First-principles data

Crystal & Theory & Interfacial energy per unit area (γ_int) [J/m2] \\
\hline
Rh on Ga2AsSb(001) & r2SCAN & -0.333 \\
Sb on Si(111) & r2SCAN & 0.414 \\
Er/GaP(110) interface & r2SCAN & -2.22 \\
V/Ge(001) interface & r2SCAN & 0.311 \\
Ru/InGaAs2(110) interface & r2SCAN & 1.05 \\
Nb/ZnS(001) interface & r2SCAN & -0.588 \\
Mo/InP(110) interface & r2SCAN & 1.17 \\
Ru/Cd2SeTe(001) interface & r2SCAN & 1.42 \\